We ran r2SCAN+rVV10 on Na₃RhF₆ (Fm3̄m) (remark: without LO-TO splitting) and found that its maximum zone-center phonon frequency (no LO-TO splitting) is 612 1/cm.
We ran DFT-r2SCAN on Pb₃GeS₄ (P1̄) (remark: without LO-TO splitting) and found that its maximum zone-center phonon frequency (no LO-TO splitting) is 289 1/cm.
We ran r2SCAN+rVV10 on Ca(OCN)₂ (C2/m) (remark: without LO-TO splitting) and found that its maximum zone-center phonon frequency (no LO-TO splitting) is 2285 1/cm.
We ran DFT-r2SCAN on KVW2O9 (Cmm2) (remark: without LO-TO splitting) and found that its maximum zone-center phonon frequency (no LO-TO splitting) is 968 1/cm.
We ran r2SCAN+rVV10 on LiCdSb (F-43m) (remark: without LO-TO splitting) and found that its maximum zone-center phonon frequency (no LO-TO splitting) is 245 1/cm.
When RbTlI₃Br (I4mm) is calculated with DFT-r2SCAN (remark: without LO-TO splitting), the maximum zone-center phonon frequency (no LO-TO splitting) is 167 1/cm.
When orthorhombic Zn₂(SeO₃)Cl₂ is calculated with r2SCAN+D4 (remark: without LO-TO splitting), the maximum zone-center phonon frequency (no LO-TO splitting) is 837 1/cm.
We ran r2SCAN+rVV10 on RbAuP (P4₁2₁2) (remark: without LO-TO splitting) and found that its maximum zone-center phonon frequency (no LO-TO splitting) is 376 1/cm.
We ran DFT-r2SCAN on InTiNbN₄ (Ima2) (remark: without LO-TO splitting) and found that its maximum zone-center phonon frequency (no LO-TO splitting) is 823 1/cm.
We ran DFT-HSE06 on HgAsO₃ (P3̄1m) (remark: without LO-TO splitting) and found that its maximum zone-center phonon frequency (no LO-TO splitting) is 762 1/cm.
We ran r2SCAN+rVV10 on low kalsilite (KAlSiO₄) (remark: without LO-TO splitting) and found that its maximum zone-center phonon frequency (no LO-TO splitting) is 1125 1/cm.
When ZrF₄ (P2₁/c) is calculated with DFT-r2SCAN (remark: without LO-TO splitting), the maximum zone-center phonon frequency (no LO-TO splitting) is 650 1/cm.
We ran DFT-r2SCAN on HfTiO4 (I-4m2) (remark: without LO-TO splitting) and found that its maximum zone-center phonon frequency (no LO-TO splitting) is 683 1/cm.
We ran DFT-r2SCAN on CH2N2 (Fdd2) (remark: without LO-TO splitting) and found that its maximum zone-center phonon frequency (no LO-TO splitting) is 3440 1/cm.
When Na₅CuO₂Te (P4/mmm) is calculated with DFT-PBEsol (remark: without LO-TO splitting), the maximum zone-center phonon frequency (no LO-TO splitting) is 641 1/cm.
When La₃AgGeS₇ (P6₃) is calculated with DFT-r2SCAN (remark: without LO-TO splitting), the maximum zone-center phonon frequency (no LO-TO splitting) is 419 1/cm.